{"compound": "Zr7Sr2O16", "space_group": "R-3, #148", "system": "Se interstitial (Se_i)", "method": "r²SCAN, against HSE06's band edges", "donor transition level below the conduction band minimum [eV]": 3.23, "acceptor transition level relative to the valence band maximum [eV]": 3.09, "ionization energy of the deepest defect level, measured from the nearer band edge [eV]": 2.57}
{"compound": "Zn4SeS3", "space_group": "R3m, #160", "system": "Ni interstitial (Ni_i)", "method": "r²SCAN, against HSE06's band edges", "donor transition level below the conduction band minimum [eV]": 1.41, "ionization energy of the deepest defect level, measured from the nearer band edge [eV]": 1.31}
{"compound": "HfSr2O4", "space_group": "P42/ncm, #138", "system": "substitutional F impurity at the O site (F_O)", "method": "r²SCAN, against HSE06's band edges", "donor transition level below the conduction band minimum [eV]": 0.06, "ionization energy of the deepest defect level, measured from the nearer band edge [eV]": 0.06}
{"compound": "moganite (SiO2)", "space_group": "C2/c", "system": "Sb on Si's site", "method": "r²SCAN, against HSE06's band edges", "donor transition level below the conduction band minimum [eV]": 4.27, "acceptor transition level relative to the valence band maximum [eV]": 4.38, "ionization energy of the deepest defect level, measured from the nearer band edge [eV]": 3.51, "defect-related photoluminescence (PL) peak energy [eV]": 2.66, "classical capture barrier [eV]": 1.11}
{"compound": "SnCdAg2Se2S2", "space_group": "C2, #5", "system": "Be interstitial (Be_i)", "method": "r²SCAN+rVV10, against HSE06's band edges", "donor transition level below the conduction band minimum [eV]": 0.35, "ionization energy of the deepest defect level, measured from the nearer band edge [eV]": 0.35}
{"compound": "Bi12SiO20", "space_group": "I23", "system": "Fe on Si's site", "method": "r²SCAN, against HSE06's band edges", "donor transition level below the conduction band minimum [eV]": 2.35, "acceptor transition level relative to the valence band maximum [eV]": 1.26, "ionization energy of the deepest defect level, measured from the nearer band edge [eV]": 1.26}
{"compound": "ZnCd2Te3", "space_group": "Cc, #9", "system": "substitutional Tl impurity at the Cd site (Tl_Cd)", "method": "r²SCAN+rVV10, against HSE06's band edges", "donor transition level below the conduction band minimum [eV]": 0.74, "ionization energy of the deepest defect level, measured from the nearer band edge [eV]": 0.74}
{"compound": "ZrBi2O5", "space_group": "Pnma, #62", "system": "substitutional Sn impurity at the Bi site (Sn_Bi)", "method": "r²SCAN, against HSE06's band edges", "donor transition level below the conduction band minimum [eV]": 0.84, "acceptor transition level relative to the valence band maximum [eV]": 1.57, "ionization energy of the deepest defect level, measured from the nearer band edge [eV]": 0.84}
{"compound": "Al3InP4", "space_group": "P-43m, #215", "system": "substitutional Cu impurity at the Al site (Cu_Al)", "method": "r²SCAN, against HSE06's band edges", "donor transition level below the conduction band minimum [eV]": 2.31, "ionization energy of the deepest defect level, measured from the nearer band edge [eV]": 0.94}
{"compound": "Fe3Al2Si3", "space_group": "P-1", "system": "interstitial Pt", "method": "r²SCAN, against HSE06's band edges", "donor transition level below the conduction band minimum [eV]": 0.68, "ionization energy of the deepest defect level, measured from the nearer band edge [eV]": 0.32}
{"compound": "β-magnesium molybdate", "system": "Mo-on-Mg antisite (Mo_Mg)", "method": "r²SCAN, against HSE06's band edges", "donor transition level below the conduction band minimum [eV]": 1.00, "acceptor transition level relative to the valence band maximum [eV]": 4.76, "ionization energy of the deepest defect level, measured from the nearer band edge [eV]": 2.22}
{"compound": "In4GeS4", "space_group": "Pa-3, #205", "system": "Zn interstitial (Zn_i)", "method": "r²SCAN, against HSE06's band edges", "donor transition level below the conduction band minimum [eV]": 0.09, "ionization energy of the deepest defect level, measured from the nearer band edge [eV]": 0.09}
{"compound": "Cd2HgS3", "space_group": "Cc, #9", "system": "substitutional Li impurity at the Hg site (Li_Hg)", "method": "r²SCAN+rVV10, against HSE06's band edges", "donor transition level below the conduction band minimum [eV]": 1.35, "acceptor transition level relative to the valence band maximum [eV]": 0.18, "ionization energy of the deepest defect level, measured from the nearer band edge [eV]": 0.18}
{"compound": "Zr3O3N2", "space_group": "Cmcm, #63", "system": "N self-interstitial (N_i)", "method": "r²SCAN, against HSE06's band edges", "donor transition level below the conduction band minimum [eV]": 2.49, "acceptor transition level relative to the valence band maximum [eV]": 1.99, "ionization energy of the deepest defect level, measured from the nearer band edge [eV]": 1.99}
{"compound": "Sc2TiO5", "space_group": "Cmc21", "system": "Ca on Sc's site", "method": "r²SCAN, against HSE06's band edges", "donor transition level below the conduction band minimum [eV]": 3.93, "acceptor transition level relative to the valence band maximum [eV]": 1.19, "ionization energy of the deepest defect level, measured from the nearer band edge [eV]": 1.19}
{"compound": "scheelite erbium orthovanadate", "system": "Ca interstitial (Ca_i)", "method": "r²SCAN, against HSE06's band edges", "remark": "4f levels left out", "donor transition level below the conduction band minimum [eV]": 1.00, "acceptor transition level relative to the valence band maximum [eV]": 3.52, "ionization energy of the deepest defect level, measured from the nearer band edge [eV]": 1.61}
{"compound": "MgCdS2", "space_group": "P-4m2", "system": "P on S's site", "method": "r²SCAN, against HSE06's band edges", "donor transition level below the conduction band minimum [eV]": 2.40, "ionization energy of the deepest defect level, measured from the nearer band edge [eV]": 1.39, "acceptor transition level of the dopant relative to the valence-band maximum [eV]": 1.39}
{"compound": "orthorhombic ruthenium sesquisilicide", "system": "H interstitial (H_i)", "method": "a hydrogen-like model (on r²SCAN's band mass)", "remark": "a hydrogen-like estimate", "donor transition level below the conduction band minimum [eV]": 0.00, "ionization energy of the deepest defect level, measured from the nearer band edge [eV]": 0.00}
{"compound": "Mg2GeSiN4", "space_group": "Pmn21", "system": "interstitial Be", "method": "r²SCAN, against HSE06's band edges", "donor transition level below the conduction band minimum [eV]": 1.16, "ionization energy of the deepest defect level, measured from the nearer band edge [eV]": 1.16}
{"compound": "La3ScO6", "space_group": "R-3", "system": "interstitial Fe", "method": "r²SCAN, against HSE06's band edges", "donor transition level below the conduction band minimum [eV]": 1.58, "acceptor transition level relative to the valence band maximum [eV]": 4.69, "ionization energy of the deepest defect level, measured from the nearer band edge [eV]": 2.32}
{"compound": "indium monosulfide (InS)", "space_group": "Pnnm, #58", "system": "substitutional Be impurity at the In site (Be_In)", "method": "r²SCAN, against HSE06's band edges", "donor transition level below the conduction band minimum [eV]": 1.36, "acceptor transition level relative to the valence band maximum [eV]": 0.97, "ionization energy of the deepest defect level, measured from the nearer band edge [eV]": 0.97}
{"compound": "X2-Y2SiO5", "space_group": "C2/c", "system": "interstitial Zn", "method": "r²SCAN, against HSE06's band edges", "donor transition level below the conduction band minimum [eV]": 2.31, "acceptor transition level relative to the valence band maximum [eV]": 5.60, "ionization energy of the deepest defect level, measured from the nearer band edge [eV]": 2.31}
{"compound": "Cu2Ba2S3", "space_group": "C2/m, #12", "system": "Co interstitial (Co_i)", "method": "r²SCAN+rVV10, against HSE06's band edges", "donor transition level below the conduction band minimum [eV]": 0.58, "acceptor transition level relative to the valence band maximum [eV]": 0.93, "ionization energy of the deepest defect level, measured from the nearer band edge [eV]": 0.58}
{"compound": "PrTeI", "space_group": "Pmmn, #59", "system": "As interstitial (As_i)", "method": "r²SCAN+rVV10, against HSE06's band edges", "remark": "4f levels left out", "donor transition level below the conduction band minimum [eV]": 1.11, "acceptor transition level relative to the valence band maximum [eV]": 1.37, "ionization energy of the deepest defect level, measured from the nearer band edge [eV]": 1.09}